First-principles data

Ca4LaY3Se8 (R-3m) | r2SCAN+rVV10 | modulus of elasticity in shear: 41.6 GPa | Young's modulus (Y): 104 GPa | Poisson's coefficient ν: 0.24 | mass density: 4.96 g/cm³ | bulk modulus B: 67.3 GPa | universal anisotropy index A^U: 1.2
Sc₅AgZn₄ (P4/mmm, tetragonal) | DFT-r2SCAN | average QTAIM charge of Sc: 1.47 e | average QTAIM charge of Ag: -1.54 e | average QTAIM charge of Zn: -1.45 e
Mg₄SiTe₆ (Cc, monoclinic) | r2SCAN+rVV10 | m_e*: 0.28 m₀
Y5RhTe4 (I4/mmm) | DFT-HSE06 | calculated band gap including spin-orbit coupling: 0.00 eV
Ba₂Y₃Si₂O₈F₅ (Pba2, orthorhombic) | DFT-HSE06 | calculated E_g^dir: 6.70 eV | calculated band gap including spin-orbit coupling: 6.70 eV
Tl3NdTm2Se6 (C2/m) | r2SCAN+rVV10 shifted to the HSE06 gap | long-wavelength limit of the optical refractive index n_∞: 2.74 | electronic dielectric constant: 7.52 | refractive index at 589 nm: 3.00 | Δn (long-wavelength limit): 0.088 | birefringence at a wavelength of 589 nm: 0.113 | threshold energy for direct absorption of 1 per micrometer: 2.81 eV
CaLaPt₁₀ (Pmmm, orthorhombic) | DFT-r2SCAN | ρλ product along the least favorable axis: 15.0 ×10⁻¹⁶ Ω m²
RbK₃ZnSb₂ (P6₃/mmc, hexagonal) | r2SCAN+rVV10 | minimum Zn–Sb interatomic distance: 2.47 Å | minimum Rb–Zn interatomic distance: 3.49 Å | minimum K–Sb interatomic distance: 3.50 Å | closest K–K contact distance: 3.88 Å
KCe₂S₆ (Immm, orthorhombic) | r2SCAN+rVV10 | average Bader volume of K: 21.1 Å3 | average Bader volume of Ce: 18.3 Å3 | average Bader volume of S: 27.7 Å3
YCoIn₅ (P4/mmm, tetragonal) | DFT-r2SCAN | ρλ product along the least favorable axis: 29.1 ×10⁻¹⁶ Ω m²
Fr2AgSbI6 (Fm-3m) | r2SCAN+rVV10 shifted to the HSE06 gap | α_dir(589 nm): 23 per μm | theoretical maximum power conversion efficiency of a 0.5 μm thick solar cell from direct absorption: 7.2 %
HfCrAl₄ (Pmma, orthorhombic) | DFT-r2SCAN | single-crystal elastic constant C11: 148 GPa | single-crystal elastic constant C12: 74.2 GPa | single-crystal elastic constant C13: 70.8 GPa | single-crystal elastic constant C22: 167 GPa | single-crystal elastic constant C23: 61.8 GPa | single-crystal elastic constant C33: 215 GPa
Sr₂CuAu₆Si (R-3m, rhombohedral) | DFT-r2SCAN | absorptive part of the interband relative permittivity at 0.5 eV: 46 | absorptive part of the interband relative permittivity at 0.75 eV: 27 | absorptive part of the interband relative permittivity at 1 eV: 23 | absorptive part of the interband relative permittivity at 1.25 eV: 19 | absorptive part of the interband relative permittivity at 1.5 eV: 19 | absorptive part of the interband relative permittivity at 2 eV: 11
Y₂Ru₂In (P4/mbm, tetragonal) | DFT-r2SCAN | average QTAIM charge of Y: 1.58 e | average QTAIM charge of Ru: -1.38 e | average QTAIM charge of In: -0.42 e
CuInS₂ (R3m, rhombohedral) | DFT-r2SCAN | occupied S 3p band centre relative to the VBM: -3.73 eV
K₃PmY₂Se₆ (C2/m, monoclinic) | r2SCAN+rVV10 | conduction-band effective mass along b: 0.48 m₀ | effective mass of electrons along the crystallographic a axis: 0.48 m₀ | effective electron mass along c*: 0.73 m₀